DFT results

When Ti5S4 (#87) is calculated with vdW-DF-cx, the density of states N(E) averaged over approximately EF ± 0.4 eV is 0.765 states/eV per atom.
We ran HSE06 on the neutral N interstitial in Yb4As3 (#220) (28-atom simulation cell, As-rich chemical potentials) (remark: doubtful: it includes the strain energy of another functional's geometry) and found that its E_f is 2.15 eV.